Simulation summary

crystal & space group & case & functional & remark & ⁸⁹Y HFC principal value (smallest in magnitude) [MHz] & intermediate-magnitude principal value of the ⁸⁹Y hyperfine tensor [MHz] & ⁸⁹Y HFC principal value (largest in magnitude) [MHz] \\
\hline
HfO2 & Pca21, #29 & Y_{Hf}–V_{O} pair, charge 0, spin 1/2, on the O site with 3 Hf at a mean 2.10 Å, about C1 symmetry, nucleus: Y with 7 O at 2.21 to 3.01 Å, part of the defect, 3.79 Å from the atom with the most spin & HSE06 & hardly checked against measurements for such a metal; the electron may be partly the host's own; the isotropic part lacks core polarization & -68.4 & -68.9 & -87.8 \\
HfZrO4 & Pc, #7 & Y_{Hf}, polar orthorhombic phase, Hf and Zr in alternate (001) planes, charge +1, spin 1, about C1 symmetry, nucleus: Y with 7 O at 2.15 to 2.40 Å, part of the defect, 4.63 Å from the atom with the most spin & HSE06 & a lower, rearranged state exists; the defect's images may have set the spin's place; the isotropic part lacks core polarization & -0.24 & -1.23 & -2.27 \\